Calculated properties

| compound | space group | case | method | remark | frequency below which phonons carry 50% of the heat [THz] | cutoff phonon mean free path for 50% accumulation of κ_lat [nm] |
|---|---|---|---|---|---|---|
| wurtzite AlN | P63mc | interstitial Ru, charge +2, no free-carrier scattering, 1e20 defects/cm³, 300 K, relaxation-time approximation | PBEsol (partly with r²SCAN force constants) + T-matrix and Boltzmann transport | the same calculation in r2SCAN missed its lab check on dopants that give free carriers; the defect's scattering is probably a little low | 3.2 | 240 |
| 4H-silicon carbide | - | Co interstitial, 4H polytype, charge +1, 2 unpaired electrons, no free-carrier scattering, 1e20 defects/cm³, 300 K, relaxation-time approximation | r²SCAN + T-matrix and Boltzmann transport | this method missed its lab check on dopants that give free carriers; the defect's scattering is probably a little low; leaves out scattering by the defect's spin or reorientation | 2.6 | 1500 |